With linear response in PBEsol, we obtain for Lu2RuZn in P4/mmm a λ of 0.38. With GGA-PBEsol, we obtain for In1 Lu1 Rh2 in #225 a fully quasi-harmonic average linear thermal expansivity at 300 K using the PBEsol functional of 10.7 10⁻⁶/K and a degree of compensation of positive thermal expansion by NTE modes at T = 300 K, calculated with PBEsol of 0.0 %. Calculations on Y3RhSi3 in C2/m with r2SCAN+rVV10 yield a heat of formation of -1.01 eV atom⁻¹. Calculations on Bi1 K2 Sc1 Te4 in #10 with r2SCAN, of the electrons alone, at long wavelengths yield a refractive index of 2.895 and a birefringence Δn of 0.913. Calculations on Li2CaCu2As2 in R-3m with r²SCAN yield a phonon-limited resistivity at 300 K along the most conductive direction (r2SCAN) of 54.85 μΩ cm. Calculations on O6 Sb1 Sc1 Sr2 in #14 with G0W0 from r2SCAN (with r2SCAN's spin-orbit coupling added) yield a calculated lowest direct energy gap at the G0W0 level including spin–orbit interaction of 6.57 eV and a smallest vertical gap minus band gap by single-shot GW including spin-orbit effects of 0.00 eV. Calculations on Bi2 Os1 Zr6 in #189 (element: Os) with PBEsol, harmonic yield an Os RMS thermal displacement per Cartesian direction at 298 K from PBEsol of 0.121 Å. With rev-vdW-DF2, we obtain for Ge1 I2 Te3 in #164 a heat of formation of -0.12 eV atom⁻¹. With r²SCAN, we obtain for γ′-Ni₃Al in #221 an atomic volume of 11.0 Å3/atom. With r2SCAN+rVV10, from the optical spectrum, we obtain for Au2 Hg1 Sn3 in #193 an intraband plasma frequency of 6.42 eV. Calculations on As1 Bi1 Sc2 in #166 with r²SCAN yield a r2SCAN square-wire resistivity ρ (w = 8 nm, T = 300 K) of 66.3 μΩ cm. With r²SCAN, we obtain for Lu2CdO2Br4 in P-3m1 a heat of formation of -2.44 eV atom⁻¹. With r2SCAN+rVV10, we obtain for In3AlSe6 in P1 an atomic volume of 27.6 Å3/atom. With r²SCAN, we obtain for Ca1 Ge1 Na2 O4 in #18 an atomic volume of 13.7 Å3/atom. With LDA, we obtain for Bi1 Cl6 Cs2 Na1 in #225 a TD-DFT optical penetration depth δp at λ = 30.4 nm of 101.6 nm, a TD-DFT optical penetration depth δp at λ = 58.4 nm of 16.2 nm, a TDDFT reflectance at 30.4 nm of 0.24 %, a TDDFT reflectance at 58.4 nm of 5.5 % and an optical penetration depth at 30.4 nm divided by that at 58.4 nm of 6.3. Calculations on As2 Ba3 O2 Zn2 in #166 with DD-r2SCANH with spin-orbit coupling yield an Eg^dir − Eg (DD-r2SCANH) of 0.03 eV. Calculations on K1 Li1 Na1 Pd3 in #160 with r²SCAN yield a heat of formation of -0.17 eV atom⁻¹. With r²SCAN, we obtain for Bi1 Sb1 in #166 a hyperbolic bandwidth of 0.00 eV, a C*ab of 4, a L* of 86, an a* of -2, a b* of -4 and a minimum plasma energy over polarizations of 1.98 eV. Calculations on C2 N4 Th1 in #123 with r²SCAN yield a density of 5.51 g/cc and a cohesive energy per atom of 6.50 eV atom⁻¹. Calculations on Li1 Sn3 in #221 with a learned potential, harmonic, on a structure that the potential relaxed and DFT didn't yield a lowest Γ-point optical phonon frequency from a machine-learned potential (negative if imaginary) of 44 1/cm, a highest zone-centre mode wavenumber from an ML force field neglecting LO/TO splitting of 202 1/cm, a phonon ω_min over cell-doubling q (ML potential, < 0 if imaginary) of 34 1/cm, a most negative phonon frequency (MLIP, 0 if no imaginary modes) of 0 1/cm, a maximum phonon frequency (machine-learning potential) of 207 1/cm and an average phonon frequency from a machine-learning interatomic potential of 103 1/cm. With r²SCAN, we obtain for Al1 F7 Hf1 in #67 a calculated Eg (direct) of 7.13 eV. Calculations on Bi1 I2 Na1 Sr1 in #139 with r2SCAN+rVV10 yield an atomic volume of 34.5 Å3/atom. With r²SCAN, we obtain for Be2 Ca1 P2 in #164 an atomic volume of 16.0 Å3/atom. With r²SCAN, we obtain for K1 P1 Zn1 in #194 a heat of formation of -0.59 eV atom⁻¹.